Q: What does LDA give for ordered Ge₀.₂₅Si₀.₇₅ [Imm2] (under biaxial strain of +1.5% in the (010) plane)?
A: The energy relative to the unstrained cell is 6.058 meV/atom and the mean in-plane stress, positive in tension is 3.146 GPa.

Q: What does PBE give for matlockite-type ClFSr (under biaxial strain of +2.4% in the (001) plane, other dimensions fixed)?
A: The energy relative to the unstrained cell is 7.276 meV/atom and the mean in-plane stress, positive in tension is 2.223 GPa.

Task: estimate the PBE+D3(BJ) result for rhombohedral Bi₂Se₃ (under biaxial strain of +1.6% in the (0001) plane, other dimensions fixed).
Answer: energy relative to the unstrained cell 4.742 meV/atom and mean in-plane stress, positive in tension 1.655 GPa

Q: What does LDA give for Al₂N₄ScY [P2/m] (under biaxial strain of -0.5% in the (001) plane)?
A: The energy relative to the unstrained cell is 0.930 meV/atom and the mean in-plane stress, positive in tension is -2.705 GPa.

Q: What does SevenNet-l3i5 (machine-learned potential) give for ClRb [Pm3̄m] (+3.6% strain along the [110] axis, no transverse cell relaxation)?
A: The energy relative to the unstrained cell is 3.272 meV/atom and the uniaxial stress, positive in tension is 0.862 GPa.

Task: estimate the r2SCAN result for InN₄Sc₂Y [I4̄m2] (under biaxial strain of +1.5% in the (001) plane, other dimensions fixed).
Answer: energy relative to the unstrained cell 7.483 meV/atom and mean in-plane stress, positive in tension 6.088 GPa

Q: What does PBEsol give for ordered Hf₀.₅Zr₀.₅O₂ [Pc] (under biaxial strain of -1.6% in the (001) plane)?
A: The energy relative to the unstrained cell is 7.655 meV/atom and the mean in-plane stress, positive in tension is -6.550 GPa.

Q: What does Stillinger-Weber (force field) give for Cd5S2Se2Te [I-4m2] (-4.5% uniaxial strain along [001])?
A: The energy relative to the unstrained cell is 11.51 meV/atom and the uniaxial stress, positive in tension is -2.893 GPa.

Q: What does SCAN give for Hg₇SSeTe₅ [Cm] (under biaxial strain of +1.5% in the (001) plane)?
A: The energy relative to the unstrained cell is 3.321 meV/atom and the mean in-plane stress, positive in tension is 1.081 GPa.

Q: What does PET-OMat-S (machine-learned potential) give for FeLi₃N₂ [Ibam] (under uniaxial strain of +1% in the [010] direction)?
A: The energy relative to the unstrained cell is 0.591 meV/atom and the uniaxial stress, positive in tension is 2.087 GPa.

Q: What does PET-OMat-S (machine-learned potential) give for Fe₈Mo₃Ti [P3m1] (-1.5% strain along the [0001] axis, no transverse cell relaxation)?
A: The energy relative to the unstrained cell is 2.395 meV/atom and the uniaxial stress, positive in tension is -4.268 GPa.

Q: What does PET-MAD-S 1.6 (machine-learned potential) give for AuNi₂Sn [Cmcm] (under biaxial strain of +2.4% in the (001) plane, other dimensions fixed)?
A: The energy relative to the unstrained cell is 15.22 meV/atom and the mean in-plane stress, positive in tension is 6.592 GPa.

Task: estimate the MACE-MPA-0 (machine-learned potential) result for GdLaRu₄Si₄ [Cmmm] (under biaxial strain of -0.5% in the (010) plane).
Answer: energy relative to the unstrained cell 0.739 meV/atom and mean in-plane stress, positive in tension -1.354 GPa

Q: What does PBE give for a sheet of S₂W (in-plane strain: +2%, biaxial)?
A: The energy relative to the unstrained cell is 12.44 meV/atom and the mean in-plane stress, positive in tension is 3.201 N/m.

Q: What does PET-OMat-S (machine-learned potential) give for Ag₃AuI₄In₄N₄ [C2] (under uniaxial strain of +1.2% in the [010] direction)?
A: The energy relative to the unstrained cell is 0.434 meV/atom and the uniaxial stress, positive in tension is 0.460 GPa.

Task: estimate the PBE result for ordered Si₀.₅Ge₂.₅N₄ [Pm] (under uniaxial strain of +0.8% in the [010] direction).
Answer: energy relative to the unstrained cell 0.861 meV/atom and uniaxial stress, positive in tension 2.929 GPa